Computed values

Crystal & Space group & Theory & Remark & net magnetic moment μ [μB per atom] \\
\hline
BaMoOsP2 & I-4m2, #119 & r2SCAN & - & 0.00 \\
Cd2ZnTe3 & Imm2, #44 & r2SCAN+rVV10 & - & 0.00 \\
Li2OsP2 & P4/mbm, #127 & PBEsol & - & 0.00 \\
Ba2NH & R-3m, #166 & HSE06 & - & 0.00 \\
MoTcSb & F-43m, #216 & r2SCAN & - & 0.00 \\
RbPd4S2 & Cmmm, #65 & r2SCAN+rVV10 & the magnetic order is undecided & 0.06 \\
Zn2(NH2)As & Cmcm & r2SCAN & - & 0.00 \\
RbKTeSe2 & Cmc2_1, #36 & r2SCAN & - & 0.00 \\
InSn5Ta2S4 & P-6m2, #187 & r2SCAN+rVV10 & - & 0.00 \\
ScBeC & P63/mmc & PBE & - & 0.00 \\
Nd5Sb3 & P6_3/mcm, #193 & r2SCAN+rVV10 & 4f moments left out & 0.00 \\
TiPd5 & Cmmm & r2SCAN & - & 0.00 \\